When an O atom (bonded to 4 In; 2.77 Å from the defect) at interstitial H (charge +1; as a hydroxyl; nearest metals In at 2.5 Å, In at 2.6 Å, In at 2.6 Å, In at 2.7 Å and In at 3.2 Å) in amorphous phase of In-Ga-Zn-O with 10:1:1 cation stoichiometry is calculated with HSE06 on r2SCAN geometries (remark: such values missed their lab check; a learned potential made the glass), the ¹⁷O NMR quadrupolar coupling parameter C_Q is 3.73 MHz.

We ran harmonic transition-state theory on RPBE//rev-vdW-DF2 on the decomposition of surface-bound Rh(CH2CHCH2)(CO)2 to surface-bound Rh(CH2CCH2)(CO)2 and H on Si-terminated MnP-type RhSi(011) (b < a < c) bearing a Cl precoverage of 7.6 per nm² (1.58 nm² cell) (remark: the layer rearranges into a higher form than its reference, and a lower one may exist; the barrier may be too low, as DFT didn't follow the whole path; may be too fast, as any rise to the separated fragments isn't counted) and found that its log10 of the reactive sticking coefficient at 300 °C, neglecting site blocking by the layer is -30.1.

We ran RPBE//r2SCAN+rVV10 on the reaction O(surface) + 2 HF(g) → 2 F(surface) + H2O(g) on reconstructed, fluorinated rutile TiO2(110) surface with both terminal and bridging F, in which 3.5 O per nm² have each been replaced by 2 F (1.15 nm² cell) (remark: not checked against measurements; a rebuilt layer, which a real surface needn't reach; sensitive to the slab's thickness) and found that its average ΔE of reaction over the coverage range from zero to the present coverage is -0.89 eV and its avg. reaction energy, initial coverage 2.6 nm⁻², final coverage as stated is -0.79 eV.

We ran r2SCAN on an In atom (bonded to 5 O; 2.61 Å from the defect) at interstitial H (charge -1; as a hydroxyl; nearest metals Ga at 2.5 Å, Ga at 2.6 Å, In at 2.6 Å, Ga at 2.8 Å and In at 2.8 Å) in non-crystalline In-Ga oxide of metal composition In:Ga = 1:2 (remark: not checked against measurements; a learned potential made the glass; metals trap two of the electrons, and in HSE06 such forms are almost never as stable as charge +1; includes a lasting rearrangement of the glass; without the cell's charged background, about 0.2 eV higher per unit of positive charge; with the core hole its sign may differ) and found that its In 1s BE shift (initial state only) vs. mean In BE of the defect-free film is 0.09 eV and its In 1s binding energy shift without final-state effects, relative to the same atom in the absence of the defect is 0.09 eV.

We ran DD-r2SCAN on N at a substitutional site adjacent to Sn at a substitutional site in Si (net spin 0 μB at charge +1 and 1 μB at charge 0) (remark: such values missed their lab check) and found that its photoluminescence linewidth at 0 K for recombination of a conduction-band electron with the defect in charge state +1 is 0.05 eV and its emission linewidth at 0 K for hole capture by the 0 charge state is 0.19 eV.

We ran one-shot HSE06 on r2SCAN+rVV10 orbitals and geometries on an unsupported (001) nanosheet comprising 6 cationic layers of m-ZrO2 (P21/c) (2×1 cell, bare, doped with 2 La for Zr and 1 O vacancy per 54 Å² cell, dopants in the second cation layer) (remark: not checked against measurements; includes a lasting rearrangement of the host) and found that its La solution energy with hexagonal La2O3 as reactant and monoclinic ZrO2 as product is -0.283 eV per La.

We ran r2SCAN+rVV10 on a single Co adatom on Ta(110) with Ir in a quarter of its top layer (remark: the added element's arrangement is assumed) and found that its distance to the closest Ta atom at the transition state for the easiest surface hop is 2.41 Å, its h_TS of the easiest hop (zero at the clean surface's outermost atom) is 1.91 Å, its Bader charge at the transition state of the lowest-barrier hop is -0.35 e and its adatom local spin magnetic moment, magnitude, by Hirshfeld analysis at the saddle of the minimum-barrier hop is 1.87 Bohr magnetons.

We ran PBEsol on layered hexagonal (held flat) GaN with Ca on 8.33% of the cation sites and Hf on 8.33% of the cation sites (clamped to the wurtzite phase's (0001) plane at -2% biaxial strain, one quasi-random Ga40Ca4Hf4N48 cell) (remark: not checked against measurements) and found that its unit-cell parameter a is 3.201 Å and its c-axis lattice constant is 5.337 Å.

We ran HISS on Mg on Ga's site near the interface of SiO2 on the polar faces of GaN (3.5 Å into the GaN from interface 1, the Ga face, (0001), of GaN against SiO2) (remark: one site in one model; shallow levels aren't counted) and found that its stable defect charge at E_F − E_V = 0, with E_V that of GaN is 0.00 e and its q (E_F at GaN CBM) is -1 e.

When (001)-oriented polar orthorhombic HfO2 (space group Pca2_1) between short-circuited (110)-oriented molybdenum electrodes (8 cation planes thick, bcc Mo strained to fit the film, abrupt single-domain model, polarization counted from cubic fluorite, with 1/2 N added for each outermost cation at its top interface, at the top electrode) is calculated with r2SCAN+rVV10 (remark: this method missed its lab check; includes any change in the interface's bonding), the change in electron barrier height on polarisation reversal (pointing away from the electrode minus towards it) is 0.09 eV and the eff. screening length is 0.007 Å.

When TS2 of the OH⁻-mediated Ge-Si bond cleavage with N(CH3)4⁺ in water for the SiGe model cluster GeH(OH)2-SiH3 (3 further explicit waters, etchant at 1 mol/L, its parts already together, associative path; at this point: Ge-Si breaks) is calculated with ωB97M-V/SMD//B3LYP-D4, the Ge-Si WBO (bond to leaving group) is 0.22, the intrinsic atomic orbital (IAO) charge on the Ge center is 1.40 e and the leaving Si atom charge (IAO) is -0.27 e.

We ran r2SCAN + harmonic transition-state theory on an Si2=N• dangling bond near the Si3N4/polar GaN interfaces (3.3 Å into the amorphous Si3N4 from interface 1, the Ga face, (0001), of GaN against Si3N4, total charge 0, reaction: N• + H2 → N-H + H) (remark: one path at one site in one model; only H's modes are counted; no tunnelling; not checked against measurements) and found that its factor by which the forward reaction is faster with hydrogen than with deuterium at 125 °C is 3.5, its factor by which the forward reaction is faster with hydrogen than with deuterium at 400 °C is 2.5, its deuterium kinetic isotope effect (k_H/k_D) for the backward reaction at 125 °C is 2.6 and its deuterium kinetic isotope effect (k_H/k_D) for the backward reaction at 400 °C is 2.0.

When a Cl atom (bonded to Hf, and to Si of the surface; Cl-Hf 2.65 Å, Cl-surface Si 2.21 Å) of intact adsorbed HfCp2Cl2 on dried amorphous SiO2, with strained, exposed Si and 1.4 free OH per nm² (coverage 0.69 per nm²) is calculated with r2SCAN ΔSCF on r2SCAN+rVV10 geometries (remark: not checked against measurements; one small patch, and a learned potential made the glass; the surface is metastable, as it has a lower form), the core-level Cl 2p3/2 binding-energy shift (relative to Cl bonded to Hf in gaseous HfCp2Cl2) is 1.80 eV, the initial-state part of the Cl 2p3/2 shift (relative to Cl bonded to Hf in gaseous HfCp2Cl2) is 2.48 eV and the final-state (screening) part of the Cl 2p3/2 shift (relative to Cl bonded to Hf in gaseous HfCp2Cl2) is -0.68 eV.

When an ordered monolayer of the alcohol C12H26O (R-OH → RO* + H*, R = dodecyl, H* on a surface anion) on unfunctionalized RuO2(110) (2.55 molecules per nm², 1 per cell) is calculated with optB88-vdW on rev-vdW-DF2 geometries (remark: this kind of calculation missed its lab check; r2SCAN+rVV10's magnetism here may be an artefact; such changes were mostly too negative; noisy by about 0.05 eV; without spin, though the layer may be magnetic), the Φ_coated − Φ_uncoated is -0.82 eV.

We ran transition-state theory on r2SCAN+rVV10 on Al adatom (single) on Al(111), top layer Al_3W in composition (remark: not checked against measurements; the added element's arrangement is assumed; the prefactor is assumed, and may be tenfold off) and found that its site-exchange rate per path with a top-layer atom, 25 °C is 1.8e+10 s⁻¹, its site-exchange rate per path with a top-layer atom, 100 °C is 5.4e+10 s⁻¹ and its site-exchange rate per path with a top-layer atom, 250 °C is 1.8e+11 s⁻¹.

When a free-standing (010) film of 6 cation layers cut from polar orthorhombic (Pca21) ZrO2 (polar axis c, with 1 HCl taken up on each face per 27 Å² cell) is calculated with one-shot HSE06 on r2SCAN+rVV10 orbitals and geometries (remark: not checked against measurements; the bare film is only metastable), the reaction energy per HCl taken up by the bare film (negative if exothermic) is -1.858 eV.

When the reaction AlCpCl2* → AlCl2* + (Cp)* on Al-terminated NiAl(100) is calculated with rev-vdW-DF2 (remark: this method missed its lab check; an adsorbate's ring lies on the surface, and has nearly left its metal), the activation energy from the adsorbed reactant is 0.08 eV.

We ran r2SCAN+rVV10//rev-vdW-DF2 on AlCl2I* dissociation to AlClI* + Cl* on the (110) face of Al-terminated D0₂₃ (ZrAl3-type) ZrAl3 (remark: the same calculation in rev-vdW-DF2 missed its lab check) and found that its activation energy from the adsorbed reactant is 0.14 eV and its TS energy vs. gas-phase reactant is -2.32 eV.

We ran HSE06 on r2SCAN geometries on an O atom (bonded to 1 Ga and 2 Zn at 1.79 to 1.94 Å) in non-crystalline Ga-Zn oxide of metal composition Ga:Zn = 1:1 (defect-free, quenched sample 6) (remark: such values missed their lab check; a learned potential made the glass) and found that its ¹⁷O NMR quadrupolar coupling parameter C_Q is 4.65 MHz.

We ran rev-vdW-DF2//r2SCAN+rVV10 on the etch reaction BaF2(s) + 2 pyridine(g) → BaF2(py)2(g) (py = pyridine) of bulk BaF2 crystal in Fm-3m (remark: only r2SCAN+rVV10 has a lab check's verdict) and found that its overall reaction energy, normalized per atom removed is 2.35 eV.

We ran HSE06 on substitutional B on the Si site with added H near the HfO2/Si(001) interface (0.0 Å into the amorphous HfO2 from interface 1, the upper (001) face of Si against HfO2) (remark: one site in one model) and found that its integrated spin density in charge state -2 is 0.00 Bohr magnetons.

When interstitial oxygen near the interface between amorphous HfO2 and the underlying amorphous InGaZn4O7 (4.0 Å into the amorphous InGaZn4O7 from interface 2, bonded to 1 O at charge +2, bonded to 4 Zn at charge -2) is calculated with TASK (remark: one site in one model; the glass itself may hold the carrier; not converged with the cell's size; the same calculation in HSE06 missed its lab check), the (+2/+1) charge transition level above the a-InGaZn4O7 VBM is 0.44 eV and the (+1/0) charge transition level above the a-InGaZn4O7 VBM is 0.59 eV.

We ran PBEsol ΔSCF on r2SCAN+rVV10 geometries on a C atom (in C2H5OZn; bonded to 2 H, O and C) of the adsorbed product of the step O-ZnEt* + H2O2 → O-Zn(OEt)* + H2O (earlier: ZnEt2 binds at O-H and loses Et as C2H6) on hydroxylated wz-ZnO(0001) (5.6 μ-OH nm⁻²) (coverage 0.92 per nm²) (remark: not checked against measurements; the slab has an unscreened polarization field; the product may have lower forms) and found that its ΔE_B(C 1s) versus C bonded to 3 H and C in ZnEt2 vapour is -1.13 eV.

We ran r2SCAN+rVV10 on a wurtzite Al0.67Sc0.33N(0001) capacitor with short-circuited Mo(110) electrodes (8 cation planes thick, ordered alloy with zigzag chains of the rarer cation, bcc Mo strained to fit the film, abrupt single-domain model, polarized from bottom to top, with one N vacancy in the layer of cation plane 4 from the bottom, one per 83 Å², neutral cell, planes counted from the interface that the polarization points away from) (remark: not checked against measurements) and found that its cation–anion polar displacement along the film normal in cation plane 7 is 0.54 Å and its cation–anion polar displacement along the film normal in cation plane 8 is 0.57 Å.